compound; symmetry; method; result
monoclinic Y4Ga2Si5; P2/m, No. 10; r²SCAN; "interband ε2 (3 eV) 16; interband ε2 (5 eV) 8.9"
MgHf2Zr3; P4/mmm; r²SCAN; "interband ε2 (0.5 eV) 72; interband ε2 (0.75 eV) 55; interband ε2 (1 eV) 44; interband ε2 (1.25 eV) 33; interband ε2 (1.5 eV) 28; interband ε2 (2 eV) 21"
tetragonal TaMo2Cr; P4mm, No. 99; r²SCAN; "interband ε2 (0.5 eV) 76; interband ε2 (0.75 eV) 44; interband ε2 (1 eV) 40; interband ε2 (1.25 eV) 39; interband ε2 (1.5 eV) 32; interband ε2 (2 eV) 28"
monoclinic Sr4Ag2Au5; P2/m, No. 10; r²SCAN; "interband ε2 (0.5 eV) 56; interband ε2 (0.75 eV) 26; interband ε2 (1 eV) 15; interband ε2 (1.25 eV) 14; interband ε2 (1.5 eV) 14; interband ε2 (2 eV) 12"
monoclinic BaAg3As2; C2/m, No. 12; r²SCAN; "interband ε2 (0.5 eV) 12; interband ε2 (0.75 eV) 7.6; interband ε2 (1 eV) 8.4; interband ε2 (1.25 eV) 11; interband ε2 (1.5 eV) 12; interband ε2 (2 eV) 12"
tetragonal Mg2Zn; I4/mcm, No. 140; r²SCAN; "interband ε2 (0.5 eV) 96; interband ε2 (0.75 eV) 87; interband ε2 (1 eV) 66; interband ε2 (1.25 eV) 42; interband ε2 (1.5 eV) 26; interband ε2 (2 eV) 15"
La3In4; Cmcm; r²SCAN; "interband ε2 (0.5 eV) 84; interband ε2 (0.75 eV) 43; interband ε2 (1 eV) 29; interband ε2 (1.25 eV) 23; interband ε2 (1.5 eV) 21; interband ε2 (2 eV) 20"
orthorhombic LaNi2Sn; Pmma, No. 51; r²SCAN; "interband ε2 (3 eV) 11; interband ε2 (5 eV) 7.1"
tetragonal TaWRh6; P4/mmm, No. 123; r²SCAN; "interband ε2 (0.5 eV) 13; interband ε2 (0.75 eV) 29; interband ε2 (1 eV) 44; interband ε2 (1.25 eV) 42; interband ε2 (1.5 eV) 45; interband ε2 (2 eV) 44"
hexagonal SrAgSi; P-6m2, No. 187; r²SCAN; "interband ε2 (0.5 eV) 2.1; interband ε2 (0.75 eV) 4.1; interband ε2 (1 eV) 17; interband ε2 (1.25 eV) 15; interband ε2 (1.5 eV) 15; interband ε2 (2 eV) 13"
orthorhombic Ti2TaGe6; C222, No. 21; r²SCAN; "interband ε2 (3 eV) 20; interband ε2 (5 eV) 17"
tetragonal SrPdAuGa2; P4/nmm, No. 129; r²SCAN; "interband ε2 (3 eV) 6.5; interband ε2 (5 eV) 6.5"
hexagonal Sr2AgAuP2; P-6m2, No. 187; r²SCAN; "interband ε2 (0.5 eV) 8.7; interband ε2 (0.75 eV) 4.9; interband ε2 (1 eV) 4.0; interband ε2 (1.25 eV) 3.5; interband ε2 (1.5 eV) 3.6; interband ε2 (2 eV) 4.5"
cubic MnNi4Au; F-43m, No. 216; r²SCAN; "interband ε2 (3 eV) 13; interband ε2 (5 eV) 4.9"
Hf2InSb3; P-4m2; r²SCAN; "interband ε2 (0.5 eV) 36; interband ε2 (0.75 eV) 29; interband ε2 (1 eV) 22; interband ε2 (1.25 eV) 16; interband ε2 (1.5 eV) 13; interband ε2 (2 eV) 13"
hexagonal TiMoIr6; P-6m2, No. 187; r²SCAN; "interband ε2 (3 eV) 36; interband ε2 (5 eV) 12"
hexagonal PrVGe3; P63/mmc, No. 194; r²SCAN; "interband ε2 (0.5 eV) 15; interband ε2 (0.75 eV) 8.4; interband ε2 (1 eV) 18; interband ε2 (1.25 eV) 31; interband ε2 (1.5 eV) 26; interband ε2 (2 eV) 32"
L12 TiZn3; Pm-3m, No. 221; r²SCAN; "interband ε2 (3 eV) 12; interband ε2 (5 eV) 18"
VTcSe4; Cm; r²SCAN+rVV10; "interband ε2 (3 eV) 14; interband ε2 (5 eV) 9.8"
cubic BaSrPdAu; F-43m, No. 216; r²SCAN; "interband ε2 (0.5 eV) 13; interband ε2 (0.75 eV) 4.3; interband ε2 (1 eV) 2.4; interband ε2 (1.25 eV) 1.9; interband ε2 (1.5 eV) 6.5; interband ε2 (2 eV) 17"
monoclinic Ti8O2N3; C2/m, No. 12; r²SCAN; "interband ε2 (0.5 eV) 78; interband ε2 (0.75 eV) 47; interband ε2 (1 eV) 34; interband ε2 (1.25 eV) 32; interband ε2 (1.5 eV) 31; interband ε2 (2 eV) 24"
monoclinic Nb2VW8; C2/m, No. 12; r²SCAN; "interband ε2 (0.5 eV) 50; interband ε2 (0.75 eV) 36; interband ε2 (1 eV) 35; interband ε2 (1.25 eV) 34; interband ε2 (1.5 eV) 31; interband ε2 (2 eV) 24"
hexagonal RaHg5; P6/mmm, No. 191; r²SCAN; "interband ε2 (3 eV) 12; interband ε2 (5 eV) 2.9"
hexagonal PrCrGe3; P63/mmc, No. 194; r²SCAN; "interband ε2 (3 eV) 21; interband ε2 (5 eV) 11"